DFT results

crystal	space group	case	method	thermopower at 600 K for 10¹⁹ cm⁻³ hole doping within the constant scattering time approximation [uV/K]	hole inertial (conductivity) effective mass at 600 K for p = 10¹⁹ cm⁻³ [m₀]	Fermi surface complexity factor at a hole concentration of 10¹⁹ cm⁻³ and 600 K	maximum p-type power factor at 600 K (τ = 10 fs) [μW/(cm K²)]	doping-optimized p-type power factor along the most favorable axis at 600 K for a 10 fs scattering time [μW/(cm K²)]	p-type PF_best/PF_worst at 600 K and the optimal doping for the best axis
bismuth telluride	P-3m1, no. 164	temperature: 600, bands: hse06, doping: 19	Boltzmann transport at a constant relaxation time (r²SCAN's bands fitted to HSE06's, with spin-orbit coupling)	36	0.44	3.0	18.2	25.9	1.1